First-principles data

| Formula | Case | Functional | Remark | Result |
|---|---|---|---|---|
| amorphous SiO2 with 4.1 OH/nm² | band of the rock of CH3 bonded to N (the lower in wavenumber of 2 such; 3 modes per cell) at the reacting site after the step O-H* + SiMe3(NMe2) → O-SiMe2(NMe2)* + CH4, 1.5 nm² surface cell | rev-vdW-DF2 | such values missed their lab check in r2SCAN+rVV10; one small patch, and a learned potential made the glass; the product may have lower forms | intensity-weighted harmonic frequency ΣI_iω_i/ΣI_i 1110 cm^-1 |
| hydroxylated (-111) surface of monoclinic HfO2 with 2.3 terminal OH/nm² and 2.3 bridging OH/nm² | band of the O-H stretch of hydrogen-bonded OH bonded to two Hf (2 modes per cell) at the reacting site before the step O-H* + Hf(OMe)4 → O-Hf(OMe)3* + MeOH, 1.3 nm² surface cell | GGA-PBEsol | such values missed their lab check in r2SCAN+rVV10 | intensity-weighted harmonic frequency ΣI_iω_i/ΣI_i 2684 cm^-1 |
| H-terminated Si(111) (one H per surface Si atom) | gain peak (mostly the C-H stretch of CH2 bonded to C and N; the higher in wavenumber of 2 such) in the infrared difference spectrum (after less before, reacting groups only, field normal to the surface, 20 cm-1 line width) of the step Si-H* + Hf(NEtMe)4 → Si-Hf(NEtMe)3* + HNEtMe, 1.2 nm² surface cell | r²SCAN+rVV10 | the product may have lower forms | wave number (harmonic) 3043 cm^-1 |
| β-Si3N4(0001) covered with NH2 (6.0 nm⁻²) and NH (6.0 nm⁻²) | band of the antisymmetric Si-N stretch of NH bonded to two Si (mixed with the bend of NH bonded to two Si; motion of the slab's own bonds; 9 modes per cell), 1.5 nm² surface cell | r²SCAN+rVV10 | such values missed their lab check in r2SCAN+rVV10 | intensity-weighted harmonic frequency ΣI_iω_i/ΣI_i 953 cm^-1 |
| germanium | B-Sn pair (B_Ge–Sn_Ge), at the measured lattice, charge -1, C3v symmetry, local vibrational mode: the highest of 2, 2-fold degenerate | GGA-PBEsol | - | harmonic frequency calculated in the 64-atom host supercell with one k-point 571 cm^-1 |